Calculated properties

## Si dangling bond (backed by three O) with added O near the interface of SiO2 on Si0.5Ge0.5(001) strained to Si, z = 3.2 Å into amorphous SiO2, with z = 0 at interface 2
r2SCAN results
remark: one site in one model; shallow levels aren't counted; a lower structure may be missing; the passivant also bonds to other atoms
sole stable charge state within the Si0.5Ge0.5 band gap: -1 e

## amorphous SiOₓ with x = 1.5 (modelled as Si44O66), reaction Si-Si + HCl → Si-Cl + H-Si of one molecule with one Si-Si bond, at one 2.38 Å bond picked for a low transition state, with the attacked Si bonded to 3 O and 1 Si, and the leaving Si to 2 O and 2 Si at angles of 108°, 108° and 115° to the bond
r2SCAN on r2SCAN+rVV10 geometries results
remark: not checked against measurements; the glass is a bond-switching model
E(pre-reaction complex) − E(empty glass) − E(free molecule): -0.14 eV

## N6Ta5 in P6_3/mcm, O trapped at a vacancy of Ta, energetically most favorable Ta site, O adjacent to 2 Ta and 4 N, including the cost of creating the vacancy, H2O as O source with H2 as by-product, elemental Ta reference
RPBE on rescaled r2SCAN geometries results
remark: not checked against measurements; the real crystal is probably full of vacancies, unlike this ideal one; a site further from the vacancy may bind it more
heat of solution without zero-point correction: 3.36 eV
solution energy with zero-point vibrational energy (ZPVE) evaluated at the r2SCAN level: 3.17 eV

## gaseous YCl3(NHMe2), name: trichloro(dimethylamine)yttrium
G0W0@ωB97X-D3(BJ)//ωB97X-D3(BJ) results
remark: not checked against measurements
binding energy of occupied level 1 counted down from the HOMO, degenerate levels counted once: 11.2 eV
binding energy of occupied level 2 counted down from the HOMO, degenerate levels counted once: 11.4 eV
binding energy of occupied level 3 counted down from the HOMO, degenerate levels counted once: 11.9 eV
binding energy of occupied level 4 counted down from the HOMO, degenerate levels counted once: 12.1 eV
binding energy of occupied level 5 counted down from the HOMO, degenerate levels counted once: 12.3 eV
binding energy of occupied level 6 counted down from the HOMO, degenerate levels counted once: 14.8 eV

## Al7BN8 in Cm, Cd on B's site, an ordered alloy
DD-RSH-CAM results
remark: a charge may not be stable; the carriers may be the host's own; this method missed its lab check
(-/3-) charge transition level above the VBM: 5.65 eV
(-/3-) charge transition level below the CBM: 0.25 eV

## gaseous VCp(OH)⁺, cation of: (cyclopentadienyl)(hydroxo)vanadium
ωB97M-V//ωB97X-D3(BJ) results
2S+1 (ground state): 3

## gaseous IrCp(chd), name: (1,3-cyclohexadiene)(cyclopentadienyl)iridium
G0W0@ωB97X-D3(BJ)//ωB97X-D3(BJ) results
remark: not checked against measurements
binding energy of occupied level 19 counted down from the HOMO, degenerate levels counted once: 19.6 eV
binding energy of occupied level 20 counted down from the HOMO, degenerate levels counted once: 22.7 eV
binding energy of occupied level 21 counted down from the HOMO, degenerate levels counted once: 23.5 eV
binding energy of occupied level 22 counted down from the HOMO, degenerate levels counted once: 25.9 eV
binding energy of occupied level 23 counted down from the HOMO, degenerate levels counted once: 27.2 eV

## amorphous In-Ga-Zn oxide (In:Ga:Zn = 10:1:1), In atom (bonded to 6 O; 3.72 Å from the defect) at an O vacancy with one H 2.6 Å away (charge -1; as H on metal; the missing O was bonded to 3 In; the metals nearest to the vacant site are In at 1.9 Å, In at 2.2 Å, In at 2.3 Å, In at 2.9 Å and Zn at 3.2 Å)
r2SCAN results
remark: not checked against measurements; a learned potential made the glass; it may ionize in a larger cell; metals trap two of the electrons, and in HSE06 such forms are almost never as stable as charge +1; without the cell's charged background, about 0.2 eV higher per unit of positive charge; with the core hole its sign may differ
In 1s binding energy shift without final-state effects, relative to the In average in the defect-free film: -0.66 eV
initial-state In 1s core-level binding energy shift relative to the same atom in the defect-free structure: -0.43 eV

## gas-phase reaction CH3CH2NH2 → CH2NH2 + CH3
rev-vdW-DF2//PBE0-D3(BJ) results
remark: not checked against measurements
ΔH_298K of reaction: 332.4 kJ/mol

## cubic GaSb, lithium interstitial defect
r2SCAN+rVV10 results
Bader charge of the Li atom in charge state +1: 0.88 e

## hafnon (HfO4Si), complex formed by a silicon-on-hafnium antisite defect and a silicon-on-hafnium antisite defect, charge +3, spin 3/2, about C1 symmetry, nucleus: Si with 4 O at 1.60 to 1.71 Å, part of the defect, 7.06 Å from the atom with the most spin
PBEsol on HSE06 geometries results
N↑ − N↓ in the atom's Voronoi cell: 0.000 electrons

## gaseous InMe3(NH3), name: amminetrimethylindium
binary-encounter-Bethe (BEB) theory on G0W0 levels//ωB97X-D3(BJ) results
remark: not checked against measurements
total electron ionization cross section at 10 eV: 0.506 Å²
total electron ionization cross section at 12 eV: 1.34 Å²
total electron ionization cross section at 15 eV: 3.51 Å²
total electron ionization cross section at 20 eV: 7.49 Å²
total electron ionization cross section at 30 eV: 13.2 Å²
total electron ionization cross section at 50 eV: 17.7 Å²

## reaction in which H3PO4 in water splits the Si–N bond of Si(OH)-NH at one vertex of a Si4(NH)6 cage mimicking silicon nitride (all other vertices bearing H), associative attack at 1 molar etchant, with 3 more water molecules included explicitly
r2SCAN-D4/SMD//B3LYP-D4 results
remark: this method missed its lab check
relative Gibbs energy of intermediate 4 (adduct, 25 °C, separated reactants taken as zero): -36.9 kJ/mol
Gibbs free energy change from the isolated reactants to transition state 3 (silicon–nitrogen bond scission) at 25 °C: -35.4 kJ/mol

## OH-terminated 4H-SiC(0001), one OH per outermost Si atom, ordered monolayer of the silanetriol C10H7F17O3Si (O-H* + R-Si(OH)3 → O-Si(OH)2R* + H2O, R = 1H,1H,2H,2H-perfluorodecyl), grafting density 3.05 molecules/nm², 1 per simulation cell
r2SCAN+rVV10 on rev-vdW-DF2 geometries results
remark: not checked against measurements; on the hexagonally stacked one of this polytype's two terraces; the silanes aren't cross-linked; the reference surface relaxed to a lower form
monolayer formation energy per molecule from the uncoated substrate and the vapor (negative values favorable): -1.33 eV

## CNb in Fm-3m, dissolved Be, Δμi ≤ 0 and vacancy E_f ≥ 0 as the only bounds on the rich limits, no limits from other compounds
r2SCAN results
remark: this method missed its lab check; this route is in doubt
equilibrium Ea for Nb-vacancy-assisted diffusion from the ground-state site, Nb-rich: 6.69 eV
equilibrium activation energy for diffusion by the C vacancy mechanism, relative to its most stable site (Nb-rich limit): 2.44 eV
equilibrium activation energy for diffusion by the Nb vacancy mechanism, relative to its most stable site (C-rich limit): 6.50 eV
equilibrium Ea for C-vacancy-assisted diffusion from the ground-state site, C-rich: 2.50 eV

## HfO2(001) (monoclinic, hydroxylated, bridging OH at 7.6 nm⁻²), surface Hf atom (bonded to 6 O, and to P of the adsorbate; 1.1 Å below the adsorbate-free surface's top heavy atom) beside intact adsorbed PH3, coverage 0.95 × 10¹⁴ cm⁻²
HSE06 ΔSCF on r2SCAN+rVV10 geometries results
remark: its lab check passed, but had no case like this; less sure for a transition metal in a compound
Hf 4f7/2 relative binding energy (substrate line set to zero): -0.04 eV